Computed values

Crystal	Theory	Remark	Energy per atom to add monolayer 1 from the unstrained bulk metal (negative if it wets) [eV]	Change in surface energy from the first monolayer, against the bulk metal [J/m²]
coherently strained Ag film on bare cubic TaN(100)	r²SCAN+rVV10	this method missed its lab check on wetting; depends on the slab's thickness, as the crystal is unstable; includes a change of the substrate itself; a soft, vacancy-free slab, unlike the real crystal	0.47	0.78